Q: What does PBEsol give for Li2Pb2Se3 in C2/m (remark: doubtful)?
A: The static relative permittivity is 39.1.

Q: What does r²SCAN give for ZrFe5 in F-43m (at 5 GPa)?
A: The net magnetization is 1.94 μB/atom.